With PET-MAD-S 1.6 (machine-learned potential), we obtain for Sn$_2$CdZnSb$_4$ (I$\bar{4}$, No. 82) a bulk modulus B$_0$ of 42 GPa.
With GGA-PBEsol, we obtain for Pb$_6$PtNiSrBa (Amm2, No. 38) a bulk modulus B$_0$ of 56 GPa.
Calculations on RbBaBr3 (Pmmn) with PBEsol+D3(BJ) yield a bulk modulus B$_0$ of 20 GPa.
Calculations on NiRu$_2$Mo$_3$ (P$\bar{6}$m2, No. 187) with MACE-MPA-0 (machine-learned potential) yield a bulk modulus B$_0$ of 274 GPa.
With GGA-PBEsol, we obtain for Pd$_6$Ge$_2$Sb (P$\bar{6}$2m, No. 189) a bulk modulus B$_0$ of 166 GPa.
Calculations on In$_4$Ba$_3$Ge$_2$ (C2/m, No. 12) with PET-OMat-S (machine-learned potential) yield a bulk modulus B$_0$ of 29 GPa.
Calculations on InCu$_2$Ba (P6$_3$/mmc, No. 194) with MACE-MPA-0 (machine-learned potential) yield a bulk modulus B$_0$ of 38 GPa.
With GGA-PBEsol, we obtain for WScO$_4$ (Cmmm, No. 65) a bulk modulus B$_0$ of 214 GPa.
With PET-OMAD-S (machine-learned potential), we obtain for Pt$_2$AsN$_3$ (P2$_1$, No. 4) a bulk modulus B$_0$ of 145 GPa.
With PET-OMat-S (machine-learned potential), we obtain for Bi$_5$InAu$_6$ (R32, No. 155) a bulk modulus B$_0$ of 69 GPa.
Calculations on Ti3Fe5RuGe3 (Imm2) with BEEF-vdW yield a bulk modulus B$_0$ of 210 GPa.
Calculations on LaSn (P21/m) with HSE yield a bulk modulus B$_0$ of 61 GPa.
Calculations on SnLa$_2$BaO$_6$ (P2$_1$/c, No. 14) with SevenNet-0 (machine-learned potential) yield a bulk modulus B$_0$ of 93 GPa.
Calculations on Ga$_2$Al$_2$NPAs$_2$ (C2, No. 5) with r²SCAN yield a bulk modulus B$_0$ of 98 GPa.
With GGA-PBEsol, we obtain for MnZrGe$_2$ (P4/nmm, No. 129) a bulk modulus B$_0$ of 135 GPa.
With PET-MAD-S 1.6 (machine-learned potential), we obtain for CuCdHgAlS₄ (I4̄) a bulk modulus B$_0$ of 69 GPa.
With r²SCAN, we obtain for AlGa3S6 (Cm) a bulk modulus B$_0$ of 34 GPa.
With GGA-PBEsol, we obtain for Cd3Hg2Zn2S7 (R3m) a bulk modulus B$_0$ of 64 GPa.
With PET-MAD-S 1.6 (machine-learned potential), we obtain for ZrScGe$_4$ (Amm2, No. 38) a bulk modulus B$_0$ of 92 GPa.
With Stillinger-Weber (force field), we obtain for ordered Cd₀.₄Zn₀.₆Se₀.₂S₀.₂Te₀.₆ (Cm) a bulk modulus B$_0$ of 58 GPa.
Calculations on SnAgFrF$_6$ (P312, No. 149) with r²SCAN yield a bulk modulus B$_0$ of 22 GPa.
Calculations on MgFeF4 (C2/c) with PET-OMat-S (machine-learned potential) yield a bulk modulus B$_0$ of 81 GPa.
With GGA-PBEsol, we obtain for IrAsTe (Pca2$_1$, No. 29) a bulk modulus B$_0$ of 157 GPa.
Calculations on Al$_3$NiMg$_2$ (P6$_3$/mmc, No. 194) with GGA-PBEsol yield a bulk modulus B$_0$ of 86 GPa.